With DFT-r2SCAN, we obtain for an In atom (bonded to 5 O; 3.81 Å from the defect) at interstitial H (charge +1; as a hydroxyl; nearest metals Zn at 2.4 Å, Ga at 2.4 Å, Ga at 2.5 Å, Ga at 2.5 Å and Zn at 2.6 Å) in amorphous In-Ga-Zn oxide (In:Ga:Zn = 1:3:6) (remark: such values missed their lab check, which had only other elements; a learned potential made the glass; includes a lasting rearrangement of the glass) a ¹¹⁵In NQCC (C_Q) of 167 MHz and an EFG asymmetry parameter η of 0.81.